First-principles data

When tetragonal Cu$_4$MnTe$_4$(001) surface in I$\bar{4}$2m (11.8 Å film) is calculated with r2SCAN meta-GGA, the electron work function is 4.6 eV.